First-principles data

Nb2Au3 in Fmmm
functional: r²SCAN
atomic volume: 17.4 Å3/atom

K2AgSbO4 in I-4, biaxially strained by -2% in the (001) plane
functional: GGA-PBEsol
energy relative to the unstrained structure: 2.372 meV per atom
mean biaxial stress (tension positive): -0.877 GPa

ScBi2SbS6 in P1
functional: r²SCAN
average high-frequency dielectric constant: 8.996
zero-frequency electronic refractive index (directional average): 2.999

HgAl2Se4 in P-42m
functional: PET-OMat-S (machine-learned potential)
remark: without LO-TO splitting
maximum zone-center phonon frequency (no LO-TO splitting): 380 cm⁻¹

TiW3 in Fm-3m
functional: r²SCAN
C44: 85.93 GPa
VRH Poisson's ratio: 0.343
longitudinal sound velocity v_l (polycrystalline): 4.950 km/s
polycrystalline transverse sound velocity: 2.421 km/s
Debye temperature (elastic): 322.4 K

ordered LiAl0.5Ga0.5S1.5Se0.5 in P1
functional: PET-OMat-S+D3(BJ) (machine-learned potential)
polycrystalline transverse sound velocity: 2.705 km/s
Debye temperature (elastic): 331.1 K

ordered HgS0.25Se0.25Te0.5 in R3m
functional: r²SCAN
atomic volume: 31.5 Å3/atom

Ca2Ag3In in Cm
functional: GAM
atomic volume: 26.6 Å3/atom